DFT results

Task: estimate the r²SCAN result for Ba2Cu2MnO2Se2 (#139).
Answer: net magnetic moment 0.00 μB/atom

Task: estimate the r2SCANh result for Ra2AcTaO6 (#1).
Answer: net magnetic moment 0.00 μB/atom

Q: What does r2SCAN+rVV10 give for PbCu(OH)4 (#7) (remark: the magnetic order is undecided)?
A: The net magnetic moment is 0.10 μB/atom.

Task: estimate the r2SCAN+rVV10 result for Ti4MnBi2 (#140).
Answer: net magnetic moment 0.14 μB/atom